1. α-cristobalite SiO₂(101) with a single-silanol surface concentration of 4.9 × 10¹⁴ cm⁻², reaction O-TiBr3* + H2O → O-TiBr2(OH)* + HBr (co-reactant's ligand exchange; following O-H* + TiBr4 → O-TiBr3* + HBr; the grafted Ti is bonded to one O of the surface), simulation box cross-sectional area: 1.63 nm2: HSE06-D3(BJ)//r2SCAN+rVV10 (remark: not checked against measurements) adsorption energy before reaction (negative if bound) -0.99 eV, reaction energy (from the separated reactants to the separated products) 0.11 eV, reaction energy (from the separated reactants to the adsorbed products, before desorption) -0.34 eV, desorption energy of the gaseous product 0.45 eV